First-principles data

| Formula | System | Theory | Remark | Result |
|---|---|---|---|---|
| w-CoO(0001) with a bridging OH density of 5.7 × 10¹⁴ cm⁻² (Co native oxide model) | reaction Ru(EtCp)2 → C14H17Ru* + H* (by C-H scission, and then H2O leaves to the gas; Ru(EtCp)2 = bis(ethylcyclopentadienyl)ruthenium) at a full inhibitor layer of aniline (bound by aniline + OH* → C6H6N* + H2O; 3.6 per nm²), less one molecule per cell,, surface cell area 1.40 nm², p = 10 Pa | transition-state theory on optB88-vdW//r2SCAN+rVV10 | not checked against measurements; an unconfirmed saddle; other bonds change too; the reference layer relaxed to a lower form; this method nearly closes the oxide's gap; with estimated vibrations | log10 of the net rate per site in s⁻¹ at 150 °C, for this reaction in the absence of competing ones -15.2; log10 of the net rate per site in s⁻¹ at 250 °C, for this reaction in the absence of competing ones -10.9; log10 of the net rate per site in s⁻¹ at 350 °C, for this reaction in the absence of competing ones -8.7 |
| gas-phase dissociation ZrCl3(SMe) → ZrCl2(SMe) + Cl | - | ωB97M-V//ωB97X-D3(BJ) | not checked against measurements | dissociation energy at 0 K 4.97 eV |
| the gas-phase dissociative electron attachment e⁻ + Pd(CO)2 → Pd(CO)⁻ + CO | - | r2SCAN-D4//ωB97X-D3(BJ) | not checked against measurements | thermochemical reaction threshold ΔE(0 K) 0.97 eV |
| Hf(MeCp)2Me(OMe) adsorbed on bare Ru(0001) | molecular adsorption, coverage 0.63 nm⁻² | r2SCAN+rVV10 | this method missed its lab check; partly dissociated, with a bond stretched by over 18%; at best metastable, as a reacted form is lower in r2SCAN+rVV10 | adsorption energy, negative when adsorption is favourable -2.23 eV |